DFT results

When Rh$_{2}$CuAl$_{8}$ in C2/m is calculated with r2SCAN meta-GGA, the volume is 14.9 Å³/atom.